First-principles data

Cd3Hg2Zn2S7 (R3m, rhombohedral)
functional: DFT-LDA
remark: doubtful: it includes the strain energy of another functional's geometry
E_form: -0.6 eV/atom

LaAl2Si2 (P-3m1)
functional: MS1
electronic density of states near the Fermi level (within about 0.4 eV): 0.326 states/eV per atom

ZnPbSe2 (P4/mmm, tetragonal)
functional: DFT (PBEsol)
cell volume per atom: 24 Å³ per atom

Cu2ZnSnSe3Te (Cm, monoclinic), substitutional magnesium on the zinc site, 1 out of 4
functional: r2SCAN meta-GGA
substitution energy E_sub: -1.1 eV

Sc4SiSe3 (I4/mmm, tetragonal)
functional: r2SCAN meta-GGA
a-axis lattice constant: 5.449 angstrom
unit-cell parameter c: 11.01 angstrom
crystallographic density Dx: 4.519 g/cm3
average nearest-neighbor distance: 2.684 angstrom
shortest nearest-neighbor distance: 2.614 angstrom

ordered WS0.25Te1.75 (Pm, monoclinic), neutral antisite sulfur on the tellurium sublattice (site 5 of 7), cell size N_atoms = 24
functional: evGW0@r2SCAN
calculated maximum bandgap in the neighbourhood of the Fermi energy: 1.031 eV
calculated energy gap between occupied and unoccupied states: 1.031 eV

ordered Mg0.5Zn0.375Cd0.125S (P1, triclinic)
functional: SG4
remark: doubtful: it includes the strain energy of another functional's geometry
mixing energy relative to MgCdS2 and MgZnS2 in the Cm structure: 2.247 meV per atom

ordered CaIrGe0.5Si0.5 (P4mm, tetragonal), neutral antisite iridium on the germanium sublattice, vs. pure elements, 24 atoms/cell
functional: OFR2
remark: doubtful: it includes the strain energy of another functional's geometry
E_f: 1.7 eV

In6Al7 (R-3m, rhombohedral), (10-11)-oriented surface, d_slab = 14.3 Å
functional: HSE06 hybrid DFT
electronic density of states near the Fermi level (within about 0.2 eV): 0.403 states/eV per atom

parkerite-type Rh3Bi2Se2, substitutional chlorine on the selenium site, 1 out of 8
functional: vdW-DF3-opt1
electronic density of states near the Fermi level (within about 0.4 eV): 0.480 states/eV per atom

CaYIr4 (F-43m), neutral H interstitial, 24-atom cell
functional: DFT-LDA
electronic density of states near the Fermi level (within about 0.4 eV): 0.758 states/eV per atom

Heusler TiCo2Si, (110)-oriented surface, d_slab = 6.0 Å
functional: r2SCAN meta-GGA
average nearest-neighbor distance: 2.399 angstrom
slab thickness between the outermost nuclei: 4.181 angstrom
shortest nearest-neighbor distance: 2.332 angstrom

La2Pd2PAsO2 (P4mm)
functional: AM05
electronic density of states near the Fermi level (within about 0.4 eV): 0.411 states/eV per atom

MnCuZn6 (P4/mmm, tetragonal)
functional: r2SCAN meta-GGA
electronic density of states near the Fermi level (within about 0.4 eV): 0.282 states/eV per atom
spin polarization P close to the Fermi level: -30.31 %
largest local magnetic moment (spin contribution): 3.699 Bohr magnetons

ZrCu2Ga (P63/mmc)
functional: DFT-LDA
electronic density of states near the Fermi level (within about 0.2 eV): 0.454 states/eV per atom

L21 FeCo2Ge, substitutional tin on the germanium site, 1 out of 8
functional: r2SCAN meta-GGA
a-axis lattice constant: 5.738 angstrom
average bond length at the dopant site (8 nearest neighbors): 2.553 angstrom
relative variation of the volume per atom: 1.799 %

U2ReAl3 (P63/mmc)
functional: PBEsol+SOC
electronic density of states near the Fermi level (within about 0.4 eV): 1.733 states/eV per atom
largest local magnetic moment (spin contribution): 1.439 Bohr magnetons
largest orbital moment magnitude on any atom: 0.930 Bohr magnetons

La6BiAs3Te2 (P-1)
functional: HSE06 hybrid DFT
electronic density of states near the Fermi level (within about 0.4 eV): 0.317 states/eV per atom

CaY2Te3 (Immm, orthorhombic), (010)-oriented surface, d_slab = 6.1 Å
functional: r2SCAN meta-GGA
electronic density of states near the Fermi level (within about 0.2 eV): 0.729 states/eV per atom

ordered Li2S0.5Se0.5 (P4/mmm, tetragonal), (101)-oriented surface, d_slab = 10.0 Å
functional: DFT (PBEsol)
ionization energy: 4.6 eV

TiCrAs (P-62m, hexagonal), neutral antisite chromium on the arsenic sublattice (next to 3 Cr and 6 Ti), vs. pure elements, 27 atoms/cell
functional: SevenNet-l3i5 (machine-learned potential)
E_f: 2.2 eV

Mg2Zn2SnHg3Te8 (C2, monoclinic)
functional: HSE06 hybrid DFT
remark: doubtful: it includes the strain energy of another functional's geometry
mixing energy relative to MgZnHg2Te4 and MgZnSn2Te4 in the I-42m structure: 10.63 meV per atom

ZrNi6Si6 (P6/mmm, hexagonal)
functional: LAK
remark: doubtful: it includes the strain energy of another functional's geometry
E_form: -0.4 eV/atom

ZrTiCoPd (P4mm, tetragonal), (110)-oriented surface, d_slab = 6.3 Å
functional: DFT-LDA
electronic density of states near the Fermi level (within about 0.2 eV): 0.993 states/eV per atom

Cs4HgP2 (R-3m), (11-20) surface, 15.3 Å film
functional: vdW-DF3-opt2
E_vac − E_CBM: 2.3 eV

V2CuGa (P2_1/m, monoclinic), (010)-oriented surface, d_slab = 4.7 Å
functional: HSE06 hybrid DFT
E_vac − EF: 3.9 eV

Pd3Te8 (R-3, rhombohedral), neutral antisite tellurium on the palladium sublattice, 33-atom supercell, Pd-rich conditions
functional: rev-vdW-DF2
remark: doubtful: it includes the strain energy of another functional's geometry
E_f: 2.3 eV

ordered In0.25Al0.75P0.75Sb0.25 (R3m, rhombohedral)
functional: rVV10
calculated maximum bandgap in the neighbourhood of the Fermi energy: 0.388 eV
calculated energy gap between occupied and unoccupied states: 0.388 eV

HfCoPt2 (P4/mmm, tetragonal)
functional: PET-OMat-S (machine-learned potential)
bulk modulus B: 220 GPa

ordered Mg0.5Cd0.5S (Pmc2_1, orthorhombic), (010)-oriented surface, d_slab = 14.1 Å
functional: DFT-LDA
ionization energy: 6.5 eV

RuCo2Cu (P4/mmm), neutral Cu vacancy, 32-atom cell
functional: DFT (PBEsol)
electronic density of states near the Fermi level (within about 0.4 eV): 1.252 states/eV per atom
spin polarization P close to the Fermi level: -30.53 %
net magnetic moment of the simulation cell (spin only): 36.88 Bohr magnetons
largest local magnetic moment (spin contribution): 1.713 Bohr magnetons

LaYO2Te (I4mm, tetragonal), substitutional sulfur on the tellurium site, 1 out of 5
functional: HSEsol
calculated maximum bandgap in the neighbourhood of the Fermi energy: 2.640 eV
calculated energy gap between occupied and unoccupied states: 2.640 eV